La2SiBr2 [P-3m1] by PET-OMAD-S+D3(BJ) (machine-learned potential) -> lowest optical phonon frequency at Γ (imaginary shown as negative) 63.86 cm-1
TlHgN3O6 [R3] by SevenNet-l3i5 (machine-learned potential) -> lowest optical phonon frequency at Γ (imaginary shown as negative) 20.59 cm-1
tetragonal IrRhGa$_{4}$ [P4/mmm] by PET-OMAD-S (machine-learned potential) -> lowest optical phonon frequency at Γ (imaginary shown as negative) 46.72 cm-1
cubic PdAgZnAl [F$\bar{4}$3m] by PBEsol -> lowest optical phonon frequency at Γ (imaginary shown as negative) 118.2 cm-1